First-principles data

- Ba2CuAu (P63/mmc, hexagonal): PET-OMAD-S (machine-learned potential) VRH shear modulus G 21.38 GPa, Young's modulus E in the Hill approximation 49.17 GPa, single-crystal elastic constant C11 47.78 GPa, single-crystal elastic constant C12 21.77 GPa, single-crystal elastic constant C13 -2.55 GPa, single-crystal elastic constant C33 82.35 GPa
- Ag2CdSiSe3Te (Cm), +1.5% biaxial strain in the (100) plane: SOGGA V/N 26.3 Å³/atom
- Hf2RuRh (Fm-3m, cubic): PET-OMAD-S (machine-learned potential) (remark: without LO-TO splitting) maximum zone-center phonon frequency (no LO-TO splitting) 157 1/cm
- Mg2GeO4 (Cmc21, orthorhombic), same cell size and shape as Mg2SiO4: r2SCAN+D3(BJ) calculated minimum direct band gap 4.960 eV [observed: Mg2GeO4 (spinel, Fd-3m): optical gap = 5.1 eV (film, spectroscopic ellipsometry)]
- LuHfSbO6 (P312, trigonal): GGA-PBEsol lowest optical-branch frequency at the BZ center (negative for an imaginary mode) 78.56 1/cm, one-third of the trace of the high-frequency dielectric tensor 4.311, n_avg (long-wavelength limit, mean over directions) 2.076, linear birefringence (e-ray index minus o-ray index) -0.186
- dhcp Pd (P63/mmc), +1.6% uniaxial strain along [11-20]: GGA-PBEsol lowest optical-branch frequency at the BZ center (negative for an imaginary mode) 54.64 1/cm
- IrPt2 (I4/mmm, tetragonal): r²SCAN intrinsic resistivity at 300 K 14.0 uOhm cm
- TaNb2C2 (P4/mbm, tetragonal): GGA-PBEsol polycrystalline transverse sound velocity 3.704 km s⁻¹, Debye temperature ΘD from the average sound velocity 538.5 K
- Ni2CuAl (P4/mmm, tetragonal): SevenNet-l3i5 (machine-learned potential) lowest optical-branch frequency at the BZ center (negative for an imaginary mode) 181.0 1/cm
- CuAuSn (I4/mmm, tetragonal): GGA-PBEsol density of states within about 0.2 eV of the Fermi energy 0.295 states/eV per atom
- Sc2CoPd (P4/mmm, tetragonal): HISS V/N 17.3 Å³/atom
- Co7In (Fm-3m, cubic), same cell size and shape as Rh7In: PBEsol+SOC density of states within about 0.2 eV of the Fermi energy 1.873 states/eV per atom, largest single-site spin moment (m_max) 1.915 Bohr magnetons, maximum magnitude of the site-projected orbital moment 0.128 Bohr magnetons
- B6NP5 (Pmm2, orthorhombic): r²SCAN mass per unit volume 3.029 g/cm3, mean NN distance 1.836 Å, lattice parameter a 3.122 Å, cell length b 9.359 Å, unit-cell parameter c 4.385 Å, average distance from the B site to its first coordination shell 1.886 Å
- Al4N3P (Cm, monoclinic), shear strain of +2.25% between the [010] and [100] directions: PET-OMat-S (machine-learned potential) (remark: without LO-TO splitting) maximum zone-center phonon frequency (no LO-TO splitting) 629 1/cm
- LaAuSO2 (P21, monoclinic), under biaxial strain of -1.2% in the (001) plane: HSE calculated minimum direct band gap 2.588 eV, strain energy 1.769 meV per atom, direction-averaged in-plane stress σip (positive for tension) -1.177 GPa
- HfHgSe2 (R-3m): GGA-PBEsol formation enthalpy -0.93 eV/atom
- LaAsO3 (R3m): LDA effective mass of electrons 1.03 mₑ
- HfSnO4 (C2/m, monoclinic): rVV10 formation enthalpy -2.42 eV/atom
- Mg4Pt2SnGe (P-6m2, hexagonal): PET-MAD-S 1.6 (machine-learned potential) V/N 18.7 Å³/atom
- Ba2CuN2 (I4/mmm, tetragonal): r²SCAN density of states within about 0.2 eV of the Fermi energy 0.731 states/eV per atom, direction-averaged Drude plasma frequency 2.786 eV, ħω_p,ab 3.407 eV, ρ × λ (directional average) 18.60 10⁻¹⁶ Ω m², ab-plane ρ × λ 12.43 10⁻¹⁶ Ω m²
- Cs3KAu2AsP (Pm), +1% biaxial strain in the (001) plane: r²SCAN lattice parameter a 6.537 Å, cell length b 6.697 Å, unit-cell parameter c 6.771 Å, mass per unit volume 5.575 g/cm3, mean NN distance 3.016 Å, d_min(Au–first shell) 2.388 Å
- In3GaP3Sb (Pmm2): HSE (remark: doubtful) hole conductivity effective mass (directional harmonic mean) 0.333 mₑ
- D0a TiCu3, -0.5% strain applied along the [100] axis: r²SCAN longest Ti–neighbour distance in the first coordination sphere 2.699 Å, ⟨ε⊥⟩ 0.122 %
- ordered Sr1.75Ca0.25P (R3m, rhombohedral): HISS V/N 42.2 Å³/atom